Calculated properties

compound	space group	case	theory	remark	result
O vacancy with 2 neighboring O replaced by 2 N, near the a-HfO2/a-In2O3 interface	-	distance from interface 1 into the amorphous HfO2: 1.0 Å	HSE06 hybrid DFT	one site in one model; one charge is only metastable; involves a charge at which two N have bonded as N2 or its anion; the defect moves or rebonds away from this site; a nearby site is lower; a lower state of another sort isn't counted; includes a wider rearrangement of the stack; an unsure charge correction; its depth differs with its charge; this method missed its lab check	E(+5/+4) − EV, with EV of amorphous In2O3 4.26 eV
TaP	I41md	unsupported (001) film with a thickness of 0.57 nm, made, asymmetric slab of 4 atomic layers, ordered H adlayer (9 atoms/nm²) on the Ta-terminated top surface, 300 K, transport along the lower-conductivity in-plane <100> direction	PBEsol + non-self-consistent spin-orbit coupling on rescaled r2SCAN geometries	not checked against measurements; the relaxation wasn't fully converged; functionals differ widely on its moments	ballistic conductance per unit width at E − EF = -0.2 eV 3.55 G₀/nm; ballistic conductance per unit width at E − EF = -0.1 eV 2.88 G₀/nm; ballistic conductance per unit width at E − EF = +0.1 eV 3.43 G₀/nm; ballistic conductance per unit width at E − EF = +0.2 eV 2.20 G₀/nm
bare MgO(100)	-	F atom (bonded to C; F-C 1.32 Å; one of 2 alike) of intact adsorbed hexafluoroacetylacetone (enol), coverage 0.71 per nm²	r2SCAN ΔSCF on r2SCAN+rVV10 geometries	not checked against measurements; at best metastable, as a reacted form is lower; a bond of the surface opens	core-level F 1s binding-energy shift (relative to F bonded to C in gaseous Hhfac, F-C 1.35 Å) -1.34 eV; initial-state part of the F 1s shift (relative to F bonded to C in gaseous Hhfac, F-C 1.35 Å) -0.65 eV; final-state (screening) part of the F 1s shift (relative to F bonded to C in gaseous Hhfac, F-C 1.35 Å) -0.69 eV
a free-standing (-111) film of 5 cation layers cut from monoclinic (P21/c) ZrO2	-	with 6 H2O taken up on each face per 44 Å² cell	one-shot HSE06 on r2SCAN+rVV10 orbitals and geometries	this method missed its lab check; some molecules are loosely bound and turn easily; sensitive to the arrangement of H; the k-mesh can miss a band edge	average bulk-referenced IP of the two surfaces 6.36 eV